1. Mg4Zn4Se7Te [P3m1]: DFT (r2SCAN) mass density 4.270 g/cm³, ⟨dNN⟩ 2.508 Å, lattice parameter a 4.135 Å, c lattice constant 27.29 Å, ⟨d⟩ from the Mg site to its 4 NNs 2.592 Å
2. As2O2Te [I4/mmm]: DFT (PBEsol) mass density 6.651 g/cm³, ⟨dNN⟩ 2.329 Å, lattice parameter a 3.635 Å, c lattice constant 11.70 Å, ⟨d⟩ from the As site to its 4 NNs 2.124 Å
3. Ca8Co [Fm-3m], -1.5% uniaxial strain along [110]: DFT (r2SCAN) mass density 1.839 g/cm³, ⟨dNN⟩ 2.962 Å, minimum distance from Ca to its nearest neighbors 2.696 Å, longest center-to-vertex distance in the Ca coordination polyhedron 3.944 Å, average strain perpendicular to the loading direction 0.329 %
4. Zn6PdTi [C2/m]: DFT (r2SCAN) mass density 7.873 g/cm³, ⟨dNN⟩ 2.627 Å, lattice parameter a 8.721 Å, unit-cell parameter b 4.001 Å, c lattice constant 7.250 Å, conventional-cell β 114.3 deg
5. Mo4Co2NiAg [Pmm2]: DFT (r2SCAN) mass density 10.21 g/cm³, ⟨dNN⟩ 2.607 Å, lattice parameter a 2.649 Å, unit-cell parameter b 4.304 Å, c lattice constant 19.05 Å, ⟨d⟩ from the Ag site to its 12 NNs 2.741 Å
6. CoPd7 [I4/mmm]: DFT (PBEsol) (remark: not the ground state) mass density 11.79 g/cm³, ⟨dNN⟩ 2.714 Å, lattice parameter a 5.434 Å, c lattice constant 7.668 Å, ⟨d⟩ from the Pd site to its 12 NNs 2.715 Å
7. Ag4PbGeSe2Te4 [Cm]: DFT (r2SCAN) mass density 6.540 g/cm³, ⟨dNN⟩ 2.635 Å, lattice parameter a 7.397 Å, unit-cell parameter b 13.64 Å, c lattice constant 7.181 Å, conventional-cell β 104.8 deg
8. FeCo2Pb [Fm-3m]: DFT (r2SCAN) mass density 11.28 g/cm³, ⟨dNN⟩ 2.631 Å, lattice parameter a 6.075 Å, ⟨d⟩ from the Pb site to its 8 NNs 2.631 Å
9. YSb2O4Cl [P4/mmm]: DFT (PBEsol) mass density 5.908 g/cm³, ⟨dNN⟩ 2.313 Å, lattice parameter a 3.756 Å, c lattice constant 8.602 Å, ⟨d⟩ from the Y site to its 8 NNs 2.337 Å
10. C2H6Cl5TaSe [Cmc21]: r2SCAN+D3(BJ) mass density 3.007 g/cm³, ⟨dNN⟩ 1.636 Å, lattice parameter a 8.030 Å, unit-cell parameter b 11.89 Å, c lattice constant 10.81 Å, ⟨d⟩ from the Se site to its 2 NNs 1.947 Å
11. Ba2HfSTe2Se [Immm]: DFT (r2SCAN) mass density 5.964 g/cm³, ⟨dNN⟩ 2.897 Å, lattice parameter a 4.980 Å, unit-cell parameter b 5.210 Å, c lattice constant 17.59 Å, ⟨d⟩ from the Hf site to its 6 NNs 2.672 Å
12. Lu2NBi [P4/nmm]: DFT (PBEsol) mass density 11.21 g/cm³, ⟨dNN⟩ 2.422 Å, lattice parameter a 4.402 Å, c lattice constant 8.756 Å, average distance from the Lu site to its first coordination shell 2.261 Å
13. Pt4Co2Pd2Fe [Cm]: DFT (r2SCAN) mass density 15.19 g/cm³, ⟨dNN⟩ 2.660 Å, lattice parameter a 8.561 Å, unit-cell parameter b 3.817 Å, c lattice constant 8.176 Å, conventional-cell β 107.3 deg
14. Ir2Ta [Fd-3m]: DFT (r2SCAN) mass density 19.64 g/cm³, ⟨dNN⟩ 2.714 Å, lattice parameter a 7.258 Å, ⟨d⟩ from the Ir site to its 6 NNs 2.566 Å
15. MoAl3C4 [R-3m]: DFT (r2SCAN) mass density 4.781 g/cm³, ⟨dNN⟩ 2.112 Å, lattice parameter a 2.978 Å, c lattice constant 30.51 Å, ⟨d⟩ from the Al site to its 6 NNs 2.138 Å
16. In2AgCuNi2 [Amm2]: DFT (r2SCAN) mass density 8.282 g/cm³, ⟨dNN⟩ 2.534 Å, lattice parameter a 4.235 Å, unit-cell parameter b 5.468 Å, c lattice constant 8.978 Å, ⟨d⟩ from the Cu site to its 10 NNs 2.776 Å
17. In5N2Sb3 [Immm]: DFT (r2SCAN) mass density 6.945 g/cm³, ⟨dNN⟩ 2.583 Å, lattice parameter a 3.482 Å, unit-cell parameter b 5.497 Å, c lattice constant 24.17 Å, ⟨d⟩ from the N site to its 6 NNs 2.543 Å
18. Co2FeMn3 [P4/mmm]: DFT (PBEsol) mass density 8.566 g/cm³, ⟨dNN⟩ 2.418 Å, lattice parameter a 2.796 Å, c lattice constant 8.394 Å, ⟨d⟩ from the Co site to its 14 NNs 2.587 Å
19. Mn15Co [Cmmm]: DFT (PBEsol) (remark: doubtful) mass density 8.700 g/cm³, ⟨dNN⟩ 2.443 Å, lattice parameter a 6.869 Å, unit-cell parameter b 7.010 Å, c lattice constant 6.999 Å, ⟨d⟩ from the Mn site to its 8 NNs 2.453 Å
20. Pd5Co3 [Pmm2]: DFT (r2SCAN) mass density 10.81 g/cm³, ⟨dNN⟩ 2.561 Å, lattice parameter a 2.709 Å, unit-cell parameter b 4.349 Å, c lattice constant 9.243 Å, ⟨d⟩ from the Pd site to its 12 NNs 2.721 Å
21. Pd4Pt3Fe4Mn [Pmmm]: DFT (r2SCAN) (remark: not the ground state) mass density 12.50 g/cm³, ⟨dNN⟩ 2.657 Å, lattice parameter a 3.734 Å, unit-cell parameter b 3.954 Å, c lattice constant 11.60 Å, ⟨d⟩ from the Pd site to its 12 NNs 2.728 Å
22. AuSn [P4/mmm]: DFT (PBEsol) mass density 12.37 g/cm³, ⟨dNN⟩ 3.020 Å, lattice parameter a 3.527 Å, c lattice constant 3.408 Å, ⟨d⟩ from the Sn site to its 12 NNs 3.169 Å [expt.: AuSn (δ, P63/mmc): density 11700 kg/m³]
23. InCdCsCl6 [P312]: DFT (PBEsol) mass density 3.198 g/cm³, ⟨dNN⟩ 2.640 Å, lattice parameter a 6.689 Å, c lattice constant 7.676 Å, ⟨d⟩ from the Cs site to its 6 NNs 3.432 Å
24. SnMnNa2S4 [I-4]: DFT (PBEsol) mass density 2.930 g/cm³, ⟨dNN⟩ 2.466 Å, lattice parameter a 6.453 Å, c lattice constant 9.470 Å, ⟨d⟩ from the S site to its 4 NNs 2.584 Å